{"formula": "hexagonal ZrSSe", "sg": "P6_3mc", "case": "neutral vacancy on the selenium sublattice, vs. pure elements, 24 atoms/cell", "xc": "r2SCAN+rVV10", "remark": "doubtful: it includes the strain energy of another functional's geometry", "formation energy [eV]": 3.7}
{"formula": "HfZrSSe3", "sg": "P-3m1", "case": "neutral S interstitial, 48-atom cell, from the pure elements", "xc": "rVV10", "formation energy [eV]": 0.9}
{"formula": "tetragonal Au2Cu2Sn", "sg": "P4/mbm", "case": "neutral vacancy on the tin sublattice, vs. pure elements, 30 atoms/cell", "xc": "PBEsol", "remark": "doubtful", "formation energy [eV]": 1.4}
{"formula": "orthorhombic BaMo2F8", "sg": "Immm", "case": "neutral vacancy on the fluorine sublattice (site 1 of 3), vs. pure elements, 33 atoms/cell", "xc": "r²SCAN", "remark": "not the ground state", "formation energy [eV]": 5.6}
{"formula": "CdS", "sg": "R3m", "case": "neutral H interstitial, 24-atom cell, S-rich", "xc": "MACE-MPA-0 (machine-learned potential)", "formation energy [eV]": 1.0}
{"formula": "rhombohedral Tl2Cr2PbO8", "sg": "R-3m", "case": "neutral chromium-on-thallium antisite, vs. pure elements, 26 atoms/cell", "xc": "r²SCAN", "formation energy [eV]": 0.6}
{"formula": "triclinic Sr2ZnGeN", "sg": "P-1", "case": "neutral vacancy on the germanium sublattice, vs. pure elements, 30 atoms/cell", "xc": "PBEsol", "formation energy [eV]": 0.4}
{"formula": "triclinic Bi2S3 (bismuth sulfide)", "sg": "P-1", "case": "neutral vacancy on the sulfur sublattice (5-fold site), 30-site supercell, μ_S at the S-rich limit", "xc": "r2SCAN+D4", "formation energy [eV]": 2.3}
{"formula": "Sr2Ag4In3Al", "sg": "P-4m2", "case": "neutral Al-on-Ag antisite (site 3 of 3), 30-atom cell, from the pure elements", "xc": "SevenNet-l3i5 (machine-learned potential)", "formation energy [eV]": 0.1}
{"formula": "ThOsSi3", "sg": "I4mm", "case": "neutral Si vacancy (5-fold site), 25-atom cell, from the pure elements", "xc": "PBEsol", "formation energy [eV]": 2.2}
{"formula": "orthorhombic CaSn2S5", "sg": "Pmmn", "case": "neutral tin self-interstitial, vs. pure elements, 32 atoms/cell", "xc": "r2SCAN+rVV10", "remark": "doubtful: it includes the strain energy of another functional's geometry", "formation energy [eV]": 0.1}
{"formula": "hexagonal MnRhAs", "sg": "P6_3mc", "case": "neutral arsenic-on-manganese antisite, vs. pure elements, 36 atoms/cell", "xc": "PBEsol", "formation energy [eV]": 1.0}
{"formula": "hexagonal Hf3B2Bi", "sg": "P6_3/mmc", "case": "neutral vacancy on the boron sublattice, vs. pure elements, 36 atoms/cell", "xc": "PET-MAD-S 1.6 (machine-learned potential)", "formation energy [eV]": 1.7}
{"formula": "cubic YIrZn4", "sg": "F-43m", "case": "neutral iridium-on-zinc antisite, vs. pure elements, 24 atoms/cell", "xc": "HSE06", "remark": "doubtful: it includes the strain energy of another functional's geometry", "formation energy [eV]": 0.9}
{"formula": "NbFe2In", "sg": "Fm-3m", "case": "neutral In-on-Nb antisite, 32-atom cell, from the pure elements", "xc": "OFR2", "remark": "doubtful: it includes the strain energy of another functional's geometry", "formation energy [eV]": 1.9}
{"formula": "Hf2PtSi2", "sg": "P4/mbm", "case": "neutral Pt vacancy, 40-atom cell, from the pure elements", "xc": "r²SCAN", "formation energy [eV]": 3.5}
{"formula": "orthorhombic Hf2NbAl", "sg": "Cmcm", "case": "neutral hafnium self-interstitial, vs. pure elements, 32 atoms/cell", "xc": "SOGGA11", "remark": "doubtful: it includes the strain energy of another functional's geometry", "formation energy [eV]": 4.9}
{"formula": "hexagonal W3MoS6Se2", "sg": "P-6m2", "case": "neutral vacancy on the tungsten sublattice (next to 6 S), vs. pure elements, 36 atoms/cell", "xc": "LDA", "remark": "doubtful: it includes the strain energy of another functional's geometry", "formation energy [eV]": 6.0}
{"formula": "InGeGaTe3", "sg": "P3m1", "case": "neutral Te vacancy (next to 3 Ga and 3 In), 24-atom cell, from the pure elements", "xc": "MS0", "remark": "doubtful: it includes the strain energy of another functional's geometry", "formation energy [eV]": 1.3}
{"formula": "monoclinic CaB2N4H16", "sg": "C2/m", "case": "neutral nitrogen self-interstitial, vs. pure elements, 69 atoms/cell", "xc": "PET-OMat-S+D3(BJ) (machine-learned potential)", "formation energy [eV]": -0.3}
{"formula": "trigonal LiRhSe2", "sg": "P-3m1", "case": "neutral rhodium self-interstitial, vs. pure elements, 36 atoms/cell", "xc": "PBEsol", "formation energy [eV]": 2.1}
{"formula": "orthorhombic In3Ga3P4As2", "sg": "Pmm2", "case": "neutral vacancy on the arsenic sublattice (next to 2 Ga and 2 In), vs. pure elements, 24 atoms/cell", "xc": "r²SCAN", "formation energy [eV]": 2.7}
{"formula": "Tl2Cu2SnSe4", "sg": "Fmm2", "case": "neutral Tl-on-Sn antisite, 36-atom cell, from the pure elements", "xc": "PBEsol", "formation energy [eV]": 0.8}
{"formula": "Pd7Au6Sn3", "sg": "P4/mmm", "case": "neutral Sn-on-Au antisite (site 3 of 3), 32-atom cell, from the pure elements", "xc": "MACE-MPA-0 (machine-learned potential)", "formation energy [eV]": -0.1}